## YLaPo2 (P4/mmm, #123)
HISS results
remark: doubtful: the cell and its end members may not have kept one structure
ΔE_mix vs. Fm-3m LaPo and Fm-3m YPo: 29.93 meV atom⁻¹